Calculated properties

formula	space group	theory	remark	m_h* (harmonic average over directions) [m_0]
LiCuGa2O4	P-6m2	mBEEF	doubtful	6.072
CsScCdBr6	P312	GGA-PBEsol	doubtful	3.313